Computed values

formula & symmetry & method & magnetic moment [μB/atom] \\
\hline
YNiP & P63/mmc & r²SCAN & 0.00 \\